Calculated properties

orthorhombic ZnSnN2 (Pna21)
functional: PET-MAD-S 1.6 (machine-learned potential)
average volume per atom: 13.5 Å³/atom

tetragonal AsCu₂PPb (P4mm, no. 99)
functional: GGA-PBE
enthalpy of formation: 0.07 eV/atom

delta′-Al₃Li, -0.75% uniaxial deformation along [111]
functional: GGA-PBEsol
average volume per atom: 16.1 Å³/atom

cubic GeSc₃Sn (Pm3̄m, no. 221)
functional: GGA-PBEsol
density: 4.444 g/cm3
mean nearest-neighbour (NN) spacing: 2.684 Å
a: 4.958 Å
average of the 6 shortest interatomic distances from the Ge site: 2.479 Å

orthorhombic Mg₇PbSe₆Te₂ (Amm2, no. 38), uniaxially strained by +2.4% along [001], zero transverse strain
functional: r²SCAN
theoretical bandgap: 2.13 eV

tetragonal AlBN₂ (P4̄m2, no. 115)
functional: r2SCAN+D3(BJ)
me*: 0.40 m_e

rhombohedral CGa₂S (R3m, no. 160), -1% uniaxial deformation along [0001]
functional: PET-OMat-S (machine-learned potential)
average volume per atom: 16.3 Å³/atom

Pb2CrSe2Te (P3m1)
functional: MACE-MPA-0 (machine-learned potential)
remark: doubtful: it relaxed to a cell whose proportions differ from the given one's by over 8%
bulk modulus K: 51 GPa

tetragonal HfO₆SnSr₂ (P4/mmm, no. 123)
functional: GGA-PBE
average volume per atom: 14.1 Å³/atom

tetragonal Al₂KO₆Ta (P4mm, no. 99)
functional: MACE-MPA-0 (machine-learned potential)
average volume per atom: 11.9 Å³/atom

Rb3K3Cu2O2 (P-4m2)
functional: PBE+U
remark: doubtful: the gap is so narrow that the bands may be inverted
reciprocal of the direction-averaged inverse hole effective mass: 1.212 m_e

MoSe₂, isolated sheet, uniaxially strained in-plane by +2%, normal to a shortest lattice vector
functional: GGA-PBEsol
ionization potential (IP): 5.40 eV

CoCl2, sheet
functional: r²SCAN
theoretical bandgap: 1.56 eV

Fe3N4 (Fd-3m)
functional: r²SCAN
net magnetic moment μ: 0.16 μB per atom

hexagonal N₃NbTaV (P6̄, no. 174)
functional: GGA-PBE
average volume per atom: 10.8 Å³/atom

Y2AgCuCl8 (P-4)
functional: GGA-PBE
enthalpy of formation: -1.64 eV/atom

monoclinic AlGaInSb₃ (Cc, no. 9)
functional: PBE+D3(BJ)
remark: doubtful: it includes the strain energy of another functional's geometry
enthalpy of formation: -0.09 eV/atom

monoclinic Al₆CoCu₄Ir (P2/m, no. 10), under 4 GPa pressure
functional: CHGNet 0.3.0 (machine-learned potential)
average volume per atom: 13.5 Å³/atom

orthorhombic C₂GeSi₂Sn (Imm2, no. 44), +1.5% (010) biaxial strain, out-of-plane dimension fixed
functional: TPSS
mean density of states in a window of roughly ±0.2 eV centred on EF: 0.266 states/eV per atom

cubic Be₄O₇Te (F4̄3m, no. 216), under 6 GPa pressure
functional: GGA-PBEsol
theoretical minimum direct energy gap: 1.641 eV

rhombohedral CdGaInO₄ (R3m, no. 160)
functional: r²SCAN
theoretical bandgap: 1.23 eV

SnGeO4 (Cmmm), +1.5% shear strain between [010] and [001]
functional: rigid-ion Morse (force field)
wavenumber of the lowest-lying optical phonon at the Brillouin zone centre (negative if imaginary): 164.8 cm^-1

orthorhombic BaO₂ (Pnma, no. 62), under 4.5 GPa pressure
functional: GGA-PBE
remark: doubtful
reciprocal of the direction-averaged inverse hole effective mass: 2.410 m_e

orthorhombic N₂NbTa (Pmm2, no. 25), biaxial ε∥ = +2%, (001) plane
functional: DFT-LDA
mean density of states in a window of roughly ±0.2 eV centred on EF: 0.056 states/eV per atom